First-principles data

SnGeSi2O8 [#65], +1.6% biaxial strain in the (001) plane
functional: PBE
lattice constant a: 6.317 Å
lattice constant b: 6.472 Å
lattice constant c: 5.743 Å
density: 5.311 g/cm³
mean distance to the nearest neighbour: 1.861 Å
shortest distance from Sn to its first shell of neighbours: 2.011 Å

ordered MgBr1.5I0.5 [#187]
functional: LDA
lattice constant a: 4.529 Å
lattice constant c: 10.53 Å
density: 3.685 g/cm³
mean distance to the nearest neighbour: 2.589 Å